DFT results

Ni6RhIr in P-6m2 by r²SCAN -> L* 86, a* value 0.00, yellowness (b*) 1, metric chroma C*ab 1
Fe3W4N8 in C2/m, no. 12 by r²SCAN -> abs(m_spin) on Fe (SOC) 3.42 μB, net spin magnetisation including spin-orbit coupling 3.79 μB per formula unit